Computed values

substitutional N on an O site near the amorphous Al2O3/amorphous InGaZnO4 interface (a-InGaZnO4 side, 1.8 Å from interface 2, local coordination 2 In + 2 Zn) was studied in HSE06 (remark: one site in one model), where its net spin moment (charge state +1) equals 0.00 μB, its length of the N atom's shortest bond, to O (charge state +1) equals 1.503 Å and its intrinsic atomic orbital (IAO) charge of the N atom (charge state +1) equals -0.89 e.

Within HSE06, the O interstitial near the SiO2/4H-SiC(1-100) interface (1.8 Å into 4H-SiC from interface 2, bonded to 1 C + 1 Si at charge +2 and to 3 Si at charge -2) (remark: one site in one model) is found to have a net spin moment (charge state +1) of 1 μB, a length of the O atom's shortest bond, to C (charge state +1) of 1.419 Å, an intrinsic atomic orbital (IAO) charge of the O atom (charge state +1) of -0.65 e and a largest Hirshfeld spin of one atom, on C (charge state +1) of 0.60 μB.

a near-interface Si vacancy in SiO2/Si(111) (3.8 Å into the Si from interface 2, Si coordination 4) was studied in HSE06 (remark: one site in one model; the defect moves or rebonds away from this site), where its net spin moment (charge state 0) equals 0.00 μB and its shortest distance across the vacancy, Si-Si (charge state 0) equals 2.51 Å.

the F-decorated •Si≡Si_3 center in the near-interface region of a HfSiO4/Si(001) stack (bottom interface Si(001)/HfSiO4, no. 2, 0.6 Å on the Si side) was studied in HSE06 (remark: one site in one model), where its net spin moment (charge state 0) equals 0.00 μB, its length of the F atom's shortest bond, to Si (charge state 0) equals 1.609 Å and its intrinsic atomic orbital (IAO) charge of the F atom (charge state 0) equals -0.54 e.